Relaxed structures from a DFT study of these cases, among others:
- a bilayer of SnSSe (Se-Sn-S from the bottom) on HfSe2 in AbC AbC stacking; sites lettered from the bottom, anions in capitals, strained to a common lattice
- a bilayer of SnSSe (Se-Sn-S from the bottom) on HfSe2 in AbC BcA stacking; sites lettered from the bottom, anions in capitals, strained to a common lattice
- a bilayer of SnSSe (Se-Sn-S from the bottom) on HfSe2 midway between AbC AbC and AbC BcA stacking; sites lettered from the bottom, anions in capitals, strained to a common lattice
- a bilayer of SnSSe (Se-Sn-S from the bottom) on HfSe2 in AbC CaB stacking; sites lettered from the bottom, anions in capitals, strained to a common lattice
- a bilayer of SnSSe (Se-Sn-S from the bottom) on HfSe2 sliding from AbC AbC to AbC BcA stacking; sites lettered from the bottom, anions in capitals, strained to a common lattice
- a bilayer of SnSSe (Se-Sn-S from the bottom) on HfSe2 with its upper layer shifted 1/6 of the cell's long diagonal from AbC CaB stacking; sites lettered from the bottom, anions in capitals, strained to a common lattice
- a bilayer of SnSSe (Se-Sn-S from the bottom) on HfSe2 with its upper layer shifted 5/12 of the cell's long diagonal from AbC CaB stacking; sites lettered from the bottom, anions in capitals, strained to a common lattice
- a bilayer of SnSSe (Se-Sn-S from the bottom) on HfSe2 with its upper layer shifted 7/12 of the cell's long diagonal from AbC CaB stacking; sites lettered from the bottom, anions in capitals, strained to a common lattice

They can include metastable forms, forms that only their symmetry keeps from distorting, and reference structures, such as a clean host or a free molecule. Many lattices were held, and may come from another functional.

A free-standing sheet (1 Hf, 1 S, 3 Se and 1 Sn atoms), relaxed in r2SCAN+rVV10:
6
Lattice="3.2409 -1.8711 0 3.2409 1.8711 0 0 0 24" pbc="T T F"
Se 0 0 7.027
Hf 2.161 0 8.588
Se 4.321 0 10.149
Se 4.321 0 13.929
Sn 0 0 15.53
S 2.161 0 16.975

A free-standing sheet (1 Hf, 1 S, 3 Se and 1 Sn atoms), relaxed in r2SCAN+rVV10 with the layers' lateral shift held:
6
Lattice="3.2409 -1.8711 0 3.2409 1.8711 0 0 0 24" pbc="T T F"
Se 0.001 0 7.158
Hf 2.163 0 8.72
Se 4.317 0 10.281
Se 5.412 0 13.798
Sn 1.077 0 15.398
S 3.234 0 16.843

A free-standing sheet (1 Hf, 1 S, 3 Se and 1 Sn atoms), relaxed in r2SCAN+rVV10:
6
Lattice="3.2409 -1.8711 0 3.2409 1.8711 0 0 0 24" pbc="T T F"
Se 0 0 7.342
Hf 2.161 0 8.904
Se 4.321 0 10.466
Se 0 0 13.614
Sn 2.161 0 15.213
S 4.321 0 16.659

A free-standing sheet (1 Hf, 1 S, 3 Se and 1 Sn atoms), relaxed in r2SCAN+rVV10 with the layers' lateral shift held:
6
Lattice="3.2409 -1.8711 0 3.2409 1.8711 0 0 0 24" pbc="T T F"
Se -0.001 0 7.308
Hf 2.159 0 8.869
Se 4.323 0 10.431
Se 0.533 0 13.648
Sn 2.703 0 15.248
S 4.866 0 16.693

A free-standing sheet (1 Hf, 1 S, 3 Se and 1 Sn atoms), relaxed in r2SCAN+rVV10 with the layers' lateral shift held:
6
Lattice="3.2409 -1.8711 0 3.2409 1.8711 0 0 0 24" pbc="T T F"
Se 0 0 7.273
Hf 2.16 0 8.834
Se 4.322 0 10.396
Se 1.075 0 13.683
Sn 3.243 0 15.283
S 5.405 0 16.728

A free-standing sheet (1 Hf, 1 S, 3 Se and 1 Sn atoms), relaxed in r2SCAN+rVV10 with the layers' lateral shift held:
6
Lattice="3.2409 -1.8711 0 3.2409 1.8711 0 0 0 24" pbc="T T F"
Se 0.001 0 7.282
Hf 2.161 0 8.843
Se 4.32 0 10.405
Se 1.62 0 13.674
Sn 3.781 0 15.274
S 5.942 0 16.719

A free-standing sheet (1 Hf, 1 S, 3 Se and 1 Sn atoms), relaxed in r2SCAN+rVV10:
6
Lattice="3.2409 -1.8711 0 3.2409 1.8711 0 0 0 24" pbc="T T F"
Se 0 0 7.303
Hf 2.161 0 8.863
Se 4.321 0 10.426
Se 2.161 0 13.654
Sn 4.321 0 15.254
S 0 0 16.698

A free-standing sheet (1 Hf, 1 S, 3 Se and 1 Sn atoms), relaxed in r2SCAN+rVV10 with the layers' lateral shift held:
6
Lattice="3.2409 -1.8711 0 3.2409 1.8711 0 0 0 24" pbc="T T F"
Se 6.48 0 7.149
Hf 2.159 0 8.71
Se 4.324 0 10.271
Se 3.234 0 13.807
Sn 5.404 0 15.407
S 1.085 0 16.852

A free-standing sheet (1 Hf, 1 S, 3 Se and 1 Sn atoms), relaxed in rev-vdW-DF2:
6
Lattice="3.244 -1.8729 0 3.244 1.8729 0 0 0 24" pbc="T T F"
Se 0 0 7.04
Hf 2.163 0 8.617
Se 4.325 0 10.193
Se 4.325 0 13.858
Sn 0 0 15.49
S 2.163 0 16.962

A free-standing sheet (1 Hf, 1 S, 3 Se and 1 Sn atoms), relaxed in rev-vdW-DF2 with the layers' lateral shift held:
6
Lattice="3.244 -1.8729 0 3.244 1.8729 0 0 0 24" pbc="T T F"
Se 0.001 0 7.171
Hf 2.166 0 8.748
Se 4.321 0 10.325
Se 5.42 0 13.727
Sn 1.077 0 15.359
S 3.235 0 16.83

A free-standing sheet (1 Hf, 1 S, 3 Se and 1 Sn atoms), relaxed in rev-vdW-DF2:
6
Lattice="3.244 -1.8729 0 3.244 1.8729 0 0 0 24" pbc="T T F"
Se 0 0 7.354
Hf 2.163 0 8.931
Se 4.325 0 10.511
Se 0 0 13.544
Sn 2.163 0 15.175
S 4.325 0 16.646

A free-standing sheet (1 Hf, 1 S, 3 Se and 1 Sn atoms), relaxed in rev-vdW-DF2 with the layers' lateral shift held:
6
Lattice="3.244 -1.8729 0 3.244 1.8729 0 0 0 24" pbc="T T F"
Se 0 0 7.321
Hf 2.161 0 8.898
Se 4.328 0 10.477
Se 0.531 0 13.577
Sn 2.707 0 15.208
S 4.872 0 16.679

A free-standing sheet (1 Hf, 1 S, 3 Se and 1 Sn atoms), relaxed in rev-vdW-DF2 with the layers' lateral shift held:
6
Lattice="3.244 -1.8729 0 3.244 1.8729 0 0 0 24" pbc="T T F"
Se 0 0 7.284
Hf 2.161 0 8.86
Se 4.326 0 10.439
Se 1.074 0 13.614
Sn 3.246 0 15.246
S 5.412 0 16.717

A free-standing sheet (1 Hf, 1 S, 3 Se and 1 Sn atoms), relaxed in rev-vdW-DF2 with the layers' lateral shift held:
6
Lattice="3.244 -1.8729 0 3.244 1.8729 0 0 0 24" pbc="T T F"
Se 0.001 0 7.288
Hf 2.162 0 8.864
Se 4.325 0 10.444
Se 1.621 0 13.61
Sn 3.785 0 15.242
S 5.948 0 16.712

A free-standing sheet (1 Hf, 1 S, 3 Se and 1 Sn atoms), relaxed in rev-vdW-DF2:
6
Lattice="3.244 -1.8729 0 3.244 1.8729 0 0 0 24" pbc="T T F"
Se 0 0 7.307
Hf 2.163 0 8.883
Se 4.325 0 10.463
Se 2.163 0 13.591
Sn 4.325 0 15.223
S 0 0 16.693

A free-standing sheet (1 Hf, 1 S, 3 Se and 1 Sn atoms), relaxed in rev-vdW-DF2 with the layers' lateral shift held:
6
Lattice="3.244 -1.8729 0 3.244 1.8729 0 0 0 24" pbc="T T F"
Se 6.486 0 7.158
Hf 2.162 0 8.734
Se 4.328 0 10.312
Se 3.236 0 13.741
Sn 5.409 0 15.373
S 1.086 0 16.844

A free-standing sheet (1 Hf, 1 S, 3 Se and 1 Sn atoms), relaxed in optB86b-vdW:
6
Lattice="3.2385 -1.8697 0 3.2385 1.8697 0 0 0 24" pbc="T T F"
Se 0 0 7.037
Hf 2.159 0 8.616
Se 4.318 0 10.196
Se 4.318 0 13.861
Sn 0 0 15.493
S 2.159 0 16.965

A free-standing sheet (1 Hf, 1 S, 3 Se and 1 Sn atoms), relaxed in optB86b-vdW with the layers' lateral shift held:
6
Lattice="3.2385 -1.8697 0 3.2385 1.8697 0 0 0 24" pbc="T T F"
Se 0.001 0 7.167
Hf 2.162 0 8.746
Se 4.314 0 10.326
Se 5.411 0 13.731
Sn 1.075 0 15.363
S 3.229 0 16.835

A free-standing sheet (1 Hf, 1 S, 3 Se and 1 Sn atoms), relaxed in optB86b-vdW:
6
Lattice="3.2385 -1.8697 0 3.2385 1.8697 0 0 0 24" pbc="T T F"
Se 0 0 7.348
Hf 2.159 0 8.928
Se 4.318 0 10.51
Se 0 0 13.55
Sn 2.159 0 15.18
S 4.318 0 16.651

A free-standing sheet (1 Hf, 1 S, 3 Se and 1 Sn atoms), relaxed in optB86b-vdW with the layers' lateral shift held:
6
Lattice="3.2385 -1.8697 0 3.2385 1.8697 0 0 0 24" pbc="T T F"
Se -0.001 0 7.315
Hf 2.158 0 8.895
Se 4.32 0 10.476
Se 0.53 0 13.583
Sn 2.702 0 15.214
S 4.864 0 16.685

A free-standing sheet (1 Hf, 1 S, 3 Se and 1 Sn atoms), relaxed in optB86b-vdW with the layers' lateral shift held:
6
Lattice="3.2385 -1.8697 0 3.2385 1.8697 0 0 0 24" pbc="T T F"
Se 0 0 7.279
Hf 2.158 0 8.858
Se 4.319 0 10.439
Se 1.072 0 13.619
Sn 3.241 0 15.251
S 5.402 0 16.722

A free-standing sheet (1 Hf, 1 S, 3 Se and 1 Sn atoms), relaxed in optB86b-vdW with the layers' lateral shift held:
6
Lattice="3.2385 -1.8697 0 3.2385 1.8697 0 0 0 24" pbc="T T F"
Se 0.001 0 7.282
Hf 2.159 0 8.86
Se 4.317 0 10.442
Se 1.618 0 13.616
Sn 3.778 0 15.248
S 5.938 0 16.719

A free-standing sheet (1 Hf, 1 S, 3 Se and 1 Sn atoms), relaxed in optB86b-vdW:
6
Lattice="3.2385 -1.8697 0 3.2385 1.8697 0 0 0 24" pbc="T T F"
Se 0 0 7.302
Hf 2.159 0 8.88
Se 4.318 0 10.463
Se 2.159 0 13.596
Sn 4.318 0 15.228
S 0 0 16.698

A free-standing sheet (1 Hf, 1 S, 3 Se and 1 Sn atoms), relaxed in optB86b-vdW with the layers' lateral shift held:
6
Lattice="3.2385 -1.8697 0 3.2385 1.8697 0 0 0 24" pbc="T T F"
Se 6.475 0 7.153
Hf 2.158 0 8.732
Se 4.321 0 10.312
Se 3.231 0 13.744
Sn 5.4 0 15.377
S 1.085 0 16.848

A free-standing sheet (1 Hf, 1 S, 3 Se and 1 Sn atoms), relaxed in LDA:
6
Lattice="3.1915 -1.8426 0 3.1915 1.8426 0 0 0 24" pbc="T T F"
Se 0 0 7.123
Hf 2.128 0 8.684
Se 4.255 0 10.246
Se 4.255 0 13.813
Sn 0 0 15.425
S 2.128 0 16.879

A free-standing sheet (1 Hf, 1 S, 3 Se and 1 Sn atoms), relaxed in LDA with the layers' lateral shift held:
6
Lattice="3.1915 -1.8426 0 3.1915 1.8426 0 0 0 24" pbc="T T F"
Se 0.001 0 7.266
Hf 2.13 0 8.827
Se 4.252 0 10.39
Se 5.332 0 13.669
Sn 1.06 0 15.282
S 3.183 0 16.736

A free-standing sheet (1 Hf, 1 S, 3 Se and 1 Sn atoms), relaxed in LDA:
6
Lattice="3.1915 -1.8426 0 3.1915 1.8426 0 0 0 24" pbc="T T F"
Se 0 0 7.465
Hf 2.128 0 9.026
Se 4.255 0 10.593
Se 0 0 13.47
Sn 2.128 0 15.081
S 4.255 0 16.535

A free-standing sheet (1 Hf, 1 S, 3 Se and 1 Sn atoms), relaxed in LDA with the layers' lateral shift held:
6
Lattice="3.1915 -1.8426 0 3.1915 1.8426 0 0 0 24" pbc="T T F"
Se 0 0 7.431
Hf 2.126 0 8.992
Se 4.257 0 10.559
Se 0.521 0 13.503
Sn 2.663 0 15.115
S 4.794 0 16.569

A free-standing sheet (1 Hf, 1 S, 3 Se and 1 Sn atoms), relaxed in LDA with the layers' lateral shift held:
6
Lattice="3.1915 -1.8426 0 3.1915 1.8426 0 0 0 24" pbc="T T F"
Se 0.001 0 7.39
Hf 2.126 0 8.95
Se 4.257 0 10.516
Se 1.055 0 13.545
Sn 3.194 0 15.158
S 5.325 0 16.611

A free-standing sheet (1 Hf, 1 S, 3 Se and 1 Sn atoms), relaxed in LDA with the layers' lateral shift held:
6
Lattice="3.1915 -1.8426 0 3.1915 1.8426 0 0 0 24" pbc="T T F"
Se 0.001 0 7.391
Hf 2.127 0 8.95
Se 4.255 0 10.517
Se 1.594 0 13.544
Sn 3.724 0 15.157
S 5.853 0 16.61

A free-standing sheet (1 Hf, 1 S, 3 Se and 1 Sn atoms), relaxed in LDA:
6
Lattice="3.1915 -1.8426 0 3.1915 1.8426 0 0 0 24" pbc="T T F"
Se 0 0 7.41
Hf 2.128 0 8.969
Se 4.255 0 10.537
Se 2.128 0 13.525
Sn 4.255 0 15.138
S 0 0 16.59

A free-standing sheet (1 Hf, 1 S, 3 Se and 1 Sn atoms), relaxed in LDA with the layers' lateral shift held:
6
Lattice="3.1915 -1.8426 0 3.1915 1.8426 0 0 0 24" pbc="T T F"
Se 6.381 0 7.25
Hf 2.128 0 8.811
Se 4.257 0 10.374
Se 3.185 0 13.685
Sn 5.321 0 15.298
S 1.068 0 16.752

A free-standing sheet (1 Hf, 1 S, 3 Se and 1 Sn atoms), relaxed in r2SCAN+rVV10 with the layers' lateral shift held:
6
Lattice="3.2409 -1.8711 0 3.2409 1.8711 0 0 0 24" pbc="T T F"
Se 3.241 1.869 7.229
Hf 2.16 -0.001 8.79
Se 4.322 0.004 10.351
Se 1.077 0.458 13.727
Sn 3.242 0.471 15.327
S 5.404 0.475 16.772
